compound & system & functional & remark & result \\
\hline
thermal ALD of NiAl on Al/Ni-terminated NiAl(110) from Ni(iPr-dad)2, then Al(CH3CH(CH2)CH3)3 & doses: 10 Pa for 2 s then 100 Pa for 10 s, with 5 s purges, iPr-dad: 1,4-diisopropyl-1,4-diazabutadiene & a mean-field microkinetic model on optB88-vdW//rev-vdW-DF2 (worse than guessing on published processes) & this model missed its lab check; the model has no sink for the precursor's carbon, so any that stays limits growth; the cycles deposit an excess of the co-reactant's metal, with solid C favoured; the co-reactant alone keeps depositing its own metal & net Al deposition per ALD cycle at 400 °C 380 atoms/nm²; net Ni deposition per ALD cycle at 400 °C 0.00 atoms/nm² \\
three-step thermal ALD of TiAl on the aluminum-terminated (110) surface of γ-TiAl with Ti(CH$_{3}$CH(CH$_{3}$)O)4, AlI$_{3}$ and H$_{2}$ dosed in that order & doses: 10 Pa for 2 s then 100 Pa for 10 s then 100 Pa for 10 s, with 5 s purges & a mean-field microkinetic model on optB88-vdW//rev-vdW-DF2 (worse than guessing on published processes) & this model missed its lab check; the model has no sink for the precursor's carbon, so any that stays limits growth; saturation is unsure, as dense layers rebuild the surface; etching, with solid Al2O3 favoured; that may be false, as this functional puts deposition too far uphill; the amount may depend on the film's assumed reach & net Al deposition per ALD cycle at 300 °C -3.5 atoms/nm²; net Ti deposition per ALD cycle at 300 °C -3.5 atoms/nm² \\
three-step thermal ALD of Al$_{3}$Ta with Ta(CH$_{3}$O)$_{5}$, Al(CH$_{3}$)$_{2}$Cl and H$_{2}$ pulses, in that order, on Al-terminated Al$_{3}$Ta(110) & doses: 10 Pa for 2 s then 100 Pa for 10 s then 100 Pa for 10 s, with 5 s purges & a mean-field microkinetic model on r2SCAN+rVV10//rev-vdW-DF2 (worse than guessing on published processes) & this model missed its lab check; the model has no sink for the precursor's carbon, so any that stays limits growth; saturation is unsure, as dense layers rebuild the surface; growth, with solid C favoured; the co-reactant alone keeps depositing its own metal & net Al deposition per ALD cycle at 300 °C 0.92 atoms/nm²; net Ta deposition per ALD cycle at 300 °C 0.30 atoms/nm² \\
thermal ALD of CuAl2 on Al-terminated θ-CuAl2(001) from [CuI]3, then Al(CH3)3, then H2 & doses: 10 Pa for 2 s then 100 Pa for 10 s then 100 Pa for 10 s, with 5 s purges & a mean-field microkinetic model on RPBE//rev-vdW-DF2 (worse than guessing on published processes) & this model missed its lab check; growth from the precursor alone may be false; saturation is unsure, as dense layers rebuild the surface; unlimited, CVD-like growth from an endless supply of gas, off the film's composition, with solid C favoured & net Al deposition per ALD cycle at 300 °C 0.33 atoms/nm²; net Cu deposition per ALD cycle at 300 °C 4.6 atoms/nm²; net Al deposition per ALD cycle at 400 °C 1.3 atoms/nm²; net Cu deposition per ALD cycle at 400 °C 20 atoms/nm² \\
thermal ALD of RuAl on Al-terminated RuAl(100) from RuH2(PF3)4, then Al(CH3)3, then H2 & doses: 10 Pa for 2 s then 100 Pa for 10 s then 100 Pa for 10 s, with 5 s purges & a mean-field microkinetic model on optB88-vdW//rev-vdW-DF2 (worse than guessing on published processes) & this model missed its lab check; growth from the precursor alone may be false; the cycles deposit an excess of the co-reactant's metal, with solid AlP favoured; the co-reactant alone keeps depositing its own metal & net Al deposition per ALD cycle at 400 °C 2.7 atoms/nm²; net Ru deposition per ALD cycle at 400 °C 0.032 atoms/nm² \\
thermal ALD of Al3Ti on Al-terminated Al3Ti(110) from Ti(N(CH3)2)3Cp, then Al(N(CH3)2)3, then H2 & doses: 10 Pa for 2 s then 100 Pa for 10 s then 100 Pa for 10 s, with 5 s purges & a mean-field microkinetic model on r2SCAN+rVV10//rev-vdW-DF2 (worse than guessing on published processes) & this model missed its lab check; the model has no sink for the precursor's carbon, so any that stays limits growth; saturation is unsure, as dense layers rebuild the surface; no growth of Al3Ti, with solid TiC favoured; that may be false, as this functional puts deposition too far uphill & net Al deposition per ALD cycle at 100 °C 0.00 atoms/nm²; net Ti deposition per ALD cycle at 100 °C 0.00 atoms/nm² \\
thermal ALD of Al3Sc on Al/Sc-terminated Al3Sc(111) from Sc(acac)3, then Al(CH3CH(CH2)CH3)3 & doses: 10 Pa for 2 s then 100 Pa for 10 s, with 5 s purges, acac: acetylacetonate & a mean-field microkinetic model on rev-vdW-DF2 (worse than guessing on published processes) & this model missed its lab check; the model has no sink for the precursor's carbon, so any that stays limits growth; the cycles deposit an excess of the co-reactant's metal, with solid C favoured; the co-reactant alone keeps depositing its own metal & net Al deposition per ALD cycle at 200 °C 210 atoms/nm²; net Sc deposition per ALD cycle at 200 °C 0.00 atoms/nm²; net Al deposition per ALD cycle at 300 °C 28000 atoms/nm²; net Sc deposition per ALD cycle at 300 °C 0.0077 atoms/nm²; net Al deposition per ALD cycle at 400 °C 580000 atoms/nm²; net Sc deposition per ALD cycle at 400 °C 0.00 atoms/nm² \\
thermal ALD of IrAl on Al/Ir-terminated IrAl(110) from IrCp(CO)2, then Al(N(CH3)2)3, then H2 & doses: 10 Pa for 2 s then 100 Pa for 10 s then 100 Pa for 10 s, with 5 s purges & a mean-field microkinetic model on rev-vdW-DF2 (worse than guessing on published processes) & this model missed its lab check; the model has no sink for the precursor's carbon, so any that stays limits growth; no growth of IrAl, with solid Al2O3 favoured; that may be false, as this functional puts deposition too far uphill; not yet steady & net Al deposition per ALD cycle at 100 °C 0.016 atoms/nm²; net Ir deposition per ALD cycle at 100 °C 0.016 atoms/nm² \\
thermal ALD of RhAl on Al/Rh-terminated RhAl(110) from Rh(acac)(CO)2, then AlH3(N(CH3)3) & doses: 10 Pa for 2 s then 100 Pa for 10 s, with 5 s purges, acac: acetylacetonate & a mean-field microkinetic model on RPBE//rev-vdW-DF2 (worse than guessing on published processes) & this model missed its lab check; the model has no sink for the precursor's carbon, so any that stays limits growth; saturation is unsure, as dense layers rebuild the surface; the cycles deposit an excess of the co-reactant's metal, with solid Al2O3 favoured; the co-reactant alone keeps depositing its own metal & net Al deposition per ALD cycle at 100 °C 25 atoms/nm²; net Rh deposition per ALD cycle at 100 °C 0.039 atoms/nm²; net Al deposition per ALD cycle at 200 °C 19000 atoms/nm²; net Rh deposition per ALD cycle at 200 °C 0.015 atoms/nm²; net Al deposition per ALD cycle at 300 °C 1.4e+06 atoms/nm²; net Rh deposition per ALD cycle at 300 °C 0.021 atoms/nm² \\
CoAl thermal ALD (Co(acac)2 → AlH(CH$_{3}$)$_{2}$) on Al/Co-terminated CoAl(110) & doses: 10 Pa for 2 s then 100 Pa for 10 s, with 5 s purges, acac: acetylacetonate & a mean-field microkinetic model on RPBE//rev-vdW-DF2 (worse than guessing on published processes) & this model missed its lab check; the model has no sink for the precursor's carbon, so any that stays limits growth; no growth of CoAl, with solid C favoured; that may be false, as this functional puts deposition too far uphill & net Al deposition per ALD cycle at 100 °C 0.00 atoms/nm²; net Co deposition per ALD cycle at 100 °C 0.00 atoms/nm²; net Al deposition per ALD cycle at 200 °C 0.00 atoms/nm²; net Co deposition per ALD cycle at 200 °C 0.00 atoms/nm² \\